Simulation summary

DFT (PBE) run on Al2Cu (C2/m), (001) surface, 9.0 Å film finished: mean nearest-neighbour distance = 2.621 angstrom, film thickness t from the outermost nuclear positions = 6.997 angstrom, closest atom–atom distance = 2.595 angstrom
PBE+D3(BJ) run on ordered GeAs0.5P0.5 (Cm, monoclinic), sheet, 1 layer finished: mean nearest-neighbour distance = 2.387 angstrom, separation of the outermost nuclei along the surface normal = 5.042 angstrom, length of lattice vector a = 3.701 angstrom, unit cell dimension b = 21.54 angstrom
r2SCAN meta-GGA run on barium tellurite (BaTeO3) (P2_1/m, monoclinic), (001) facet, 13.5 Å film finished: mean nearest-neighbour distance = 2.047 angstrom, film thickness t from the outermost nuclear positions = 11.70 angstrom, closest atom–atom distance = 1.867 angstrom
rVV10 run on CdCl2-type CoCl2 (R-3m), sheet, 1 layer finished: mean nearest-neighbour distance = 2.456 angstrom, separation of the outermost nuclei along the surface normal = 2.690 angstrom, length of lattice vector a = 3.559 angstrom
DFT (PBE) run on (001) ordered Zr0.2Ti0.8N surface (I4/m, tetragonal), 4.3 Å film finished: mean nearest-neighbour distance = 2.094 angstrom, film thickness t from the outermost nuclear positions = 2.273 angstrom, closest atom–atom distance = 2.077 angstrom
DFT (PBEsol) run on (100) C1 Cr1 S1 surface (Pmn2_1, orthorhombic), 4.3 Å film (remark: doubtful) finished: mean nearest-neighbour distance = 1.784 angstrom, film thickness t from the outermost nuclear positions = 4.470 angstrom, closest atom–atom distance = 1.720 angstrom
DFT (PBEsol) run on Co2B, (101) film, about 8 Å thick, with P for the outermost B finished: mean nearest-neighbour distance = 2.072 angstrom, separation of the outermost nuclei along the surface normal = 7.195 angstrom, nearest-neighbour distance from a substitution site to the rest of the slab = 2.143 angstrom
DFT (PBE) run on (001) B20 RuGe surface, 9.8 Å film finished: mean nearest-neighbour distance = 2.479 angstrom, film thickness t from the outermost nuclear positions = 8.180 angstrom, closest atom–atom distance = 2.455 angstrom
DFT (PBEsol) run on (110) half-Heusler TiFeSb surface, 8.3 Å film finished: mean nearest-neighbour distance = 2.416 angstrom, film thickness t from the outermost nuclear positions = 6.312 angstrom, closest atom–atom distance = 2.264 angstrom
DFT (PBE) run on manganese ditelluride (MnTe2), (001) film, about 8 Å thick, with Cr for the outermost Mn finished: mean nearest-neighbour distance = 2.628 angstrom, separation of the outermost nuclei along the surface normal = 5.780 angstrom, nearest-neighbour distance from a substitution site to the rest of the slab = 2.597 angstrom
DFT (PBE) run on MnFeTe2 (P-3m1), (11-20) surface, 6.2 Å film finished: mean nearest-neighbour distance = 2.607 angstrom, film thickness t from the outermost nuclear positions = 4.513 angstrom, closest atom–atom distance = 2.531 angstrom
r2SCAN meta-GGA run on MgCdSe2 (R3m), (11-20) surface, 8.6 Å film finished: mean nearest-neighbour distance = 2.547 angstrom, film thickness t from the outermost nuclear positions = 6.934 angstrom, closest atom–atom distance = 2.507 angstrom
DFT (PBEsol) run on Co-Ag-Al compound CoAgAl2 (P4/mmm, tetragonal), (110) facet, 6.0 Å film finished: mean nearest-neighbour distance = 2.516 angstrom, film thickness t from the outermost nuclear positions = 4.136 angstrom, closest atom–atom distance = 2.375 angstrom
DFT (PBE) run on WMoC (tungsten molybdenum carbide) (I-4m2, tetragonal), (100) facet, 8.6 Å film finished: mean nearest-neighbour distance = 2.082 angstrom, film thickness t from the outermost nuclear positions = 6.797 angstrom, closest atom–atom distance = 2.011 angstrom
DFT (PBEsol) run on (100) Ge1 Ni1 Pd1 Si1 surface (Pmn2_1, orthorhombic), 6.9 Å film finished: mean nearest-neighbour distance = 2.319 angstrom, film thickness t from the outermost nuclear positions = 5.212 angstrom, closest atom–atom distance = 2.259 angstrom
DFT (PBEsol) run on GaAl2N3 (gallium aluminum nitride) (P3m1, trigonal), (11-20) facet, 9.4 Å film finished: mean nearest-neighbour distance = 1.857 angstrom, film thickness t from the outermost nuclear positions = 7.993 angstrom, closest atom–atom distance = 1.784 angstrom
DFT-LDA run on (001) FeB-type hafnium monosilicide surface, 7.8 Å film finished: mean nearest-neighbour distance = 2.517 angstrom, film thickness t from the outermost nuclear positions = 6.721 angstrom, closest atom–atom distance = 2.393 angstrom
DFT (PBE) run on (100) tetragonal germanium oxide surface, 4.5 Å film finished: mean nearest-neighbour distance = 1.837 angstrom, film thickness t from the outermost nuclear positions = 4.169 angstrom, closest atom–atom distance = 1.835 angstrom
DFT (PBEsol) run on ScMnNi2P2 (scandium manganese nickel phosphide) (Pmc2_1, orthorhombic), (010) facet, 6.9 Å film finished: mean nearest-neighbour distance = 2.315 angstrom, film thickness t from the outermost nuclear positions = 5.754 angstrom, closest atom–atom distance = 2.176 angstrom
DFT (PBE) run on (100) o-hafnium dioxide surface (Pca2_1, orthorhombic), 7.9 Å film finished: mean nearest-neighbour distance = 2.009 angstrom, film thickness t from the outermost nuclear positions = 7.401 angstrom, closest atom–atom distance = 1.975 angstrom
DFT (PBEsol) run on InGaAlP3 (indium gallium aluminum phosphide) (Imm2, orthorhombic), (010) facet, 7.9 Å film finished: mean nearest-neighbour distance = 2.373 angstrom, film thickness t from the outermost nuclear positions = 6.472 angstrom, closest atom–atom distance = 2.329 angstrom
PBE+D3(BJ) run on ordered In0.25Ga0.75Se (Cm, monoclinic), sheet, 1 layer finished: mean nearest-neighbour distance = 2.498 angstrom, separation of the outermost nuclei along the surface normal = 5.106 angstrom, length of lattice vector a = 3.834 angstrom, unit cell dimension b = 6.646 angstrom
DFT (PBEsol) run on TiVSi4 (titanium vanadium silicide) (Amm2, orthorhombic), (010) facet, 8.6 Å film finished: mean nearest-neighbour distance = 2.448 angstrom, film thickness t from the outermost nuclear positions = 7.261 angstrom, closest atom–atom distance = 2.386 angstrom
DFT (PBE) run on lanthanum copper oxyselenide (LaCuOSe) (P4/nmm, tetragonal), (100) facet, 8.1 Å film finished: mean nearest-neighbour distance = 2.348 angstrom, film thickness t from the outermost nuclear positions = 6.274 angstrom, closest atom–atom distance = 2.262 angstrom